First-principles data

tetragonal Mg4BiSe2Cl (space group I4/mmm) / DFT (PBEsol) / heat of formation -0.95 eV/atom
tetragonal PdN2F14 (space group I4/m) / rev-vdW-DF2 / V/N 13.1 Å^3/atom
monoclinic Au2Co2TeO6 (space group C2/m), +1.5% biaxial strain in the (010) plane / DFT (r2SCAN) / magnetic moment 0.55 μ_B/atom
tetragonal Pd2Ag intermetallic (space group I4/mmm) / DFT (PBEsol) / near-Fermi-level density of states (DOS, window half-width ≈ 0.2 eV) 1.150 states/eV per atom / Fermi velocity averaged over the Fermi surface 3.079 10⁵ m/s / Voigt–Reuss–Hill shear modulus 56.36 GPa / Young's modulus E in the Hill approximation 152.4 GPa / elastic modulus C11 277.2 GPa / elastic modulus C12 93.53 GPa
monoclinic Co3Pt2Cu intermetallic (space group C2/m) / DFT (r2SCAN) / cell length a 8.460 angstrom / unit cell dimension b 2.671 angstrom / c-axis length 7.325 angstrom / ρ_calc 13.76 g cm⁻³ / average nearest-neighbour interatomic distance 2.505 angstrom / angle β between the conventional lattice vectors a and c 113.1 °
Pd3NiAu2 (space group P4/mmm), spins alternating (100) planes / DFT (PBEsol) / V/N 14.7 Å^3/atom
RuCo (space group Pmma), on the lattice of RuIr / DFT (r2SCAN) / magnetic moment 1.05 μ_B/atom
ordered CdS0.5Se0.5, freestanding sheet / DFT (PBEsol) / lowest zone-center optical phonon frequency (negative if imaginary) 53.85 cm-1
rhombohedral Na4Co3IrTe8 (sodium cobalt iridium telluride) (space group R-3m) / SevenNet-l3i5 (machine-learned potential) / lowest zone-center optical phonon frequency (negative if imaginary) -76.74 cm-1
hexagonal Cu7Ag intermetallic (space group P-6m2) / PBEsol+D3(BJ) / near-Fermi-level density of states (DOS, window half-width ≈ 0.2 eV) 0.348 states/eV per atom
trigonal Sb2CuCS2 (space group P3m1) / DFT (r2SCAN) / ρ_calc 5.454 g cm⁻³ / average nearest-neighbour interatomic distance 2.352 angstrom / cell length a 3.608 angstrom / c-axis length 10.35 angstrom / mean radius of the first coordination shell around the antimony site 2.566 angstrom
orthorhombic TiWB2 (titanium tungsten boride) (space group Amm2) / PET-OMat-S (machine-learned potential) / heat of formation -0.77 eV/atom